Computed values

When Rb₂KCdH₅ (rubidium potassium cadmium hydride) in I4/mcm, no. 140 is calculated with r2SCAN, the mean electron effective mass is 0.57 m_e.
We ran r2SCAN on Ag3 As1 S4 in Pmn2₁, no. 31 and found that its mean electron effective mass is 0.20 m_e.
When Cr1 Ge1 Na1 S3 in P2₁/m, no. 11 is calculated with r²SCAN+rVV10, the mean electron effective mass is 2.00 m_e.
When C₁₂H₁₂CoN₂O₆V₂ in P1̄, no. 2 is calculated with r²SCAN+rVV10, the mean electron effective mass is 19.00 m_e.
We ran r2SCAN on Br2 Li4 S1 in P4₁22, no. 91 and found that its mean electron effective mass is 0.43 m_e.
We ran r²SCAN+rVV10 on C₁₁H₁₃BrN₂O₂S₂ in P1̄, no. 2 and found that its mean electron effective mass is 3.80 m_e.
When takedaite (Ca₃(BO₃)₂) is calculated with r2SCAN, the mean electron effective mass is 0.54 m_e.
When Cr(SO4)F in C2/c is calculated with r²SCAN+U, the mean electron effective mass is 1.70 m_e.
We ran r2SCAN on Sc2(HPO3)3 in P63/m and found that its mean electron effective mass is 2.30 m_e.
We ran r²SCAN+rVV10 on C3H8N2O in P21/c and found that its mean electron effective mass is 1.90 m_e.
We ran r²SCAN+U+rVV10 on KNaMnCl₄ (potassium sodium manganese chloride) in P2₁/m, no. 11 and found that its mean electron effective mass is 0.64 m_e.
When NaHgAlCl6 in C2 is calculated with r²SCAN+rVV10, the mean electron effective mass is 0.67 m_e.